formula & space group & system & method & remark & electron affinity (EA) [eV] & observed \\
\hline
Sr$_{2}$ScO$_{3}$Cl & P4/nmm & (100) slab, 6.1 Å thick film & HSE06 & - & 1.55 & - \\
Pb4Se3Te & Imm2 & (100) surface, 6.2 Å film & HISS+SOC & - & 3.47 & - \\
HfO$_{2}$ (hafnium oxide) & Pmn2$_{1}$ & (100) slab, 8.5 Å thick film & r²SCAN & - & 1.93 & HfO2 (phase not stated): electron affinity = 2.7 eV \\
Zn3Se2Te & I-4m2 & (100) surface, 4.1 Å film & HSE06 & - & 3.02 & - \\
RbLiCdS$_{2}$ (rubidium lithium cadmium sulfide) & C2/m & (010) slab, 6.3 Å thick film & PBEsol & - & 3.13 & - \\
Cd$_{3}$Zn$_{2}$S$_{5}$ (cadmium zinc sulfide) & - & (100) film, ~8 Å thick ({110} of the parent cubic lattice) & HSE06 & - & 3.67 & - \\
Ga4GeSb2Te & I-42m & (100) surface, 9.0 Å film & r²SCAN & - & 4.20 & - \\
Ga$_{3}$BN$_{3}$P & P3m1 & (11-20) slab, 4.8 Å thick film & HSE06 & - & 3.84 & - \\
NaSnF$_{2}$Br & P2$_{1}$/m & (010) slab, 4.0 Å thick film & PBEsol & - & 2.00 & - \\
VSe$_{2}$ (vanadium selenide) & R3m & sheet, number of layers: 1 & HSE06+D3 & - & 5.17 & - \\
MgTlO$_{6}$I & P312 & (11-20) slab, 5.2 Å thick film & r²SCAN & - & 5.63 & - \\
SrO$_{4}$Cl$_{2}$ & - & neutral O vacancy defect in a sheet, 28 atoms/cell & SCAN & doubtful & 2.10 & - \\
CaAl2Si2-type BaMg2As2 & P-3m1 & (11-20) surface, 6.7 Å film & HSE06 & - & 2.89 & - \\
Li$_{2}$TlAsS$_{4}$ & I-42m & (100) slab, 9.9 Å thick film & TM & - & 4.02 & - \\
GdRuO$_{4}$ (gadolinium ruthenium oxide) & P2$_{1}$/c & (001) slab, 3.6 Å thick film & PBEsol & not the ground state & 4.40 & - \\
TiSnSe$_{4}$ (titanium tin selenide) & P2/c & sheet, number of layers: 1 & rVV10 & - & 5.55 & - \\
MnNi$_{2}$S$_{6}$ (manganese nickel sulfide) & C2/m & sheet, 2 ML & rVV10 & - & 5.76 & - \\
HfGeO4 & Cmmm & (010) surface, 13.3 Å film & LAK & - & 5.54 & - \\
KBiS$_{2}$ (potassium bismuth sulfide) & P-3m1 & (10-10) slab, 10.5 Å thick film & MS1 & - & 3.23 & - \\
ordered Ba$_{0.5}$Ca$_{0.5}$O & Pnma & (010) surface plane, t$_{film}$ = 9.2 Å & r²SCAN & - & 0.78 & - \\
InGa$_{4}$As$_{2}$Sb$_{3}$ & I-4m2 & (100) slab, 6.4 Å thick film & HISS & - & 4.54 & - \\
ZrSHCl & R3m & sheet, number of layers: 1 & rev-vdW-DF2 & doubtful & 4.73 & - \\
Al$_{6}$P$_{5}$Sb & C2 & (100) slab, 17.7 Å thick film & WC & - & 4.43 & - \\
MgZnS2 & Pmc21 & (010) surface, 6.8 Å film & PBEsol & - & 3.40 & - \\
rhombohedral ScCuO$_{2}$ & - & (11-20) slab, 6.4 Å thick film & vdW-DF3-opt2 & - & 2.49 & - \\
Rb$_{2}$Te$_{5}$ (rubidium telluride) & C2/m & (110) slab, 13.5 Å thick film & HSE06 & - & 2.50 & - \\
SiSn & Pmna & (100) slab, 6.3 Å slab, dangling bonds saturated with H & HSE06 & - & 3.39 & - \\
Bi$_{3}$AsSe$_{3}$ & P2$_{1}$/m & (010) slab, 8.4 Å thick film & PBEsol & - & 4.45 & - \\
Pb$_{2}$SBr$_{2}$ & Cmcm & sheet, 2 ML & LDA & - & 3.46 & - \\
K$_{3}$InBr$_{4}$ (potassium indium bromide) & I4/mmm & (100) slab, 6.5 Å thick film & PBEsol & - & 1.60 & - \\
Al3PAs2 & Cmc21 & (110) surface, 11.9 Å film & HSE12 & - & 3.52 & - \\
CuAlSSe & Cc & (010) slab, 15.3 Å thick film & r²SCAN & - & 3.67 & - \\